Calculated properties

Compound & Symmetry & System & Theory & Remark & Principal ¹⁷⁷Hf hyperfine value (smallest in size) [MHz] & Principal ¹⁷⁷Hf hyperfine value (middle in size) [MHz] & Principal ¹⁷⁷Hf hyperfine value (largest in size) [MHz] \\
\hline
polar orthorhombic HfO$_{2}$ & Pca2$_{1}$, orthorhombic & N–Si complex ($\mathrm{N_{O}}$–$\mathrm{Si_{Hf}}$), charge 0, spin 1/2, on the O site with 3 Hf at a mean 2.10 Å, about C1 symmetry, nucleus: Hf with 6 O at 2.11 to 2.29 Å and 1 N at 2.29 Å, 2.29 Å from the atom with the most spin & DFT-HSE06 & this charge is never the stable one; the electron may be partly the host's own; the isotropic part lacks core polarization & -22.4 & -22.6 & -24.4 \\